Computed values

Crystal, Symmetry, Functional, Formation energy [eV/atom]
Cu2ScMg, P63/mmc, SG4, -0.2
Pt2HfB2, I4/mmm, r²SCAN+rVV10, -0.6